DFT results

When Rh1 Sn2 (No. 140) (+1% biaxial strain parallel to (110)) is calculated with HSE06, the electronic density of states near the Fermi level (within about 0.2 eV) is 0.307 states/eV per atom, the strain energy is 2.864 meV/atom and the mean in-plane stress (negative in compression) is 2.257 GPa.
When Sn3Se4 (C2/m) is calculated with HSE06, the electronic density of states near the Fermi level (within about 0.2 eV) is 0.335 states/eV per atom.
We ran mBEEF on ZrIrCoAl (F-43m) and found that its electronic density of states near the Fermi level (within about 0.2 eV) is 0.255 states/eV per atom, its Fermi velocity averaged over the Fermi surface is 5.015 10⁵ m/s, its DOS spin polarization near E_F is 99.88 % and its largest local magnetic moment (spin contribution) is 1.352 μB.
We ran r²SCAN on HfIn2Zn (I-4m2) and found that its electronic density of states near the Fermi level (within about 0.2 eV) is 0.597 states/eV per atom and its Fermi velocity averaged over the Fermi surface is 5.485 10⁵ m/s.
When Co1 Nb1 Ti4 (No. 123) ([001], [100] shear strain component = +4.5%) is calculated with PBEsol, the electronic density of states near the Fermi level (within about 0.2 eV) is 1.148 states/eV per atom, the DOS spin polarization near E_F is -0.42 %, the largest local magnetic moment (spin contribution) is 0.316 μB, the strain energy is 5.319 meV/atom and the tangential stress is 2.351 GPa.
When Ag3CuAu2Sn2 (Amm2) (on the lattice of Ag3CuNi2Sn2) is calculated with HSE06, the electronic density of states near the Fermi level (within about 0.2 eV) is 0.204 states/eV per atom.
When Ag1 Cd2 Pt1 (No. 47) is calculated with HSE06, the electronic density of states near the Fermi level (within about 0.2 eV) is 0.276 states/eV per atom and the Fermi velocity averaged over the Fermi surface is 11.23 10⁵ m/s.
We ran OFR2 on In4PSb3 (R3m) (-4.5% biaxial strain in the (0001) plane, other dimensions held) and found that its electronic density of states near the Fermi level (within about 0.2 eV) is 0.036 states/eV per atom.